Computed values

Crystal, Symmetry, System, Theory, Remark, Result
reaction Rh(acac)(CO)2(g) + 6 H2O(g) → Rh(s) + 3 CO2(g) + 4 CO(g) + 19/2 H2(g), -, acac: acetylacetonate, optB88-vdW//rev-vdW-DF2, "this method missed its lab check, putting depositions too far uphill", "electronic contribution to the reaction energy 6.79 eV; Gibbs reaction energy at 200 °C, all gases at 1 bar each -0.76 eV; Gibbs reaction energy at 300 °C, all gases at 1 bar each -1.93 eV; Gibbs reaction energy at 400 °C, all gases at 1 bar each -3.11 eV"
"single Ru adatom at a B step (with a triangular microfacet) of Ru(0001), with Si in every third edge site", -, -, RPBE, the same calculation in r2SCAN+rVV10 missed its lab check on metal adatoms; functionals disagree on its spin; the added element's arrangement is assumed, "E_ads at the step foot (vs. free atom, negative = bound) -5.099 eV"
reaction of ZnCl2 with N2H4 to form Zn(NH2NH)Cl and HCl in the gas phase, -, -, ωB97X-D3(BJ), -, "Zn–Cl bond distance (reacting bond, first reactant) 2.08 angstrom; MBO(Zn–Cl) for the reacting bond in the first reactant 1.10; Zn partial charge in the first reactant (Hirshfeld scheme) 0.56 e; d(H–N) of the reacting bond in the second reactant 1.02 angstrom; Mayer bond order of the reacting H-N bond in the second reactant 0.99"
3C-SiC, F-43m, "In_C center, 1 × 10^20 defects per cm^3, each with charge +2 and 3 unpaired electrons, no phonon scattering by free carriers", HSE06 (partly with r2SCAN force constants) + T-matrix and Boltzmann transport, "the same calculation in r2SCAN missed its lab check on dopants that give free carriers; leaves out scattering by the defect's spin or reorientation; from a small supercell, whose images affect the defect strongly", average inverse relaxation time for phonon-defect scattering at 2 THz (mass term only) 1.1 ns⁻¹; average inverse relaxation time for phonon-defect scattering at 3 THz (mass term only) 9.2 ns⁻¹; average inverse relaxation time for phonon-defect scattering at 4 THz (mass term only) 67 ns⁻¹; average inverse relaxation time for phonon-defect scattering at 6 THz (mass term only) 320 ns⁻¹; average inverse relaxation time for phonon-defect scattering at 8 THz (mass term only) 85 ns⁻¹; average inverse relaxation time for phonon-defect scattering at 12 THz (mass term only) 71 ns⁻¹
a-InGaZnO4, -, "reaction Zn-O + H2O → Zn-OH + H-O of one molecule with one Zn-O bond, at one 1.99 Å bond picked for a low product, with the attacked Zn bonded to 4 O, and the leaving O to 1 Ga, 1 Zn and 1 In at angles of 100° and 116° to the bond", PBE0-D3(BJ) on r2SCAN+rVV10 geometries, a learned potential made the glass, "calculated Eg (Γ point, unreacted cell without the molecule) 3.42 eV"
"dried amorphous SiO2, with strained, exposed Si and 1.4 free OH per nm²", -, "C atom (bonded to 3 H and Si; C-Si 1.85 Å) of intact adsorbed SiMe2(NMe2)2, coverage 0.69 per nm²", r2SCAN on r2SCAN+rVV10 geometries, "one small patch, and a learned potential made the glass; the surface is metastable, as it has a lower form", ground-state Bader charge of C -0.78 e; atoms-in-molecules (AIM) charge on C with the core vacancy present and its charge counted -1.41 e; change in adsorbate Bader electron population from the ground state to the core-hole state (overestimates electron transfer) 0.08
polar o-phase (Pca21) ZrO2 (010) film with 6 layers of metal ions and vacuum on both sides, -, "in-plane variable-cell relaxation, area A taken as cut, bare surfaces, polar axis ∥ [001]", r2SCAN+rVV10, not checked against measurements, lower principal in-plane strain from the bulk's lattice (positive if tensile) -0.71 %; higher principal in-plane strain from the bulk's lattice (positive if tensile) 1.16 %; energy gained by relaxing the in-plane lattice 4.6 meV per cation
gas-phase DEA channel Mo(SiH3)F5 + e⁻ → MoF5 + SiH3⁻, -, -, r2SCAN-D4//ωB97X-D3(BJ), not checked against measurements, thermodynamic threshold energy at 0 K -0.23 eV